formula, system, functional, remark, nearest-neighbour distance from Mo [angstrom]
Mo atom dissolved interstitially in amorphous La2Si2O7, "charge state +3, averaged over the lowest-energy site in each cell", DFT (r2SCAN), this method missed its lab check; a learned potential made the glass, 1.84